| crystal | symmetry | functional | bandgap calculated using HSE06 with SOC [eV] | HSE06 valence-band split-off gap Δso [eV] | VBM spin splitting (HSE06) [meV] | linear spin-splitting coefficient at the valence band maximum (HSE06) [eV Å] | Rashba contribution to the spin texture at the valence band edge (HSE06) [%] | CBM spin splitting (HSE06) [meV] |
|---|---|---|---|---|---|---|---|---|
| CdCuLiSiSe4 | I-4 | HSE06 with spin-orbit coupling | 2.36 | 0.248 | 0.000 | 0.08 | 0.00 | 0.000 |